Task: estimate the DFT (LDA) result for orthorhombic Ca3N4SrZn2 (Amm2, No. 38) ((001) plane strained biaxially by +1.5%, remaining dimensions unchanged).
Answer: hole effective mass mh* harmonically averaged over directions 0.769 m_e

Q: What does DFT-PBE give for SrBaHf2O6 (P4/mmm) (remark: doubtful)?
A: The hole effective mass mh* harmonically averaged over directions is 1.221 m_e.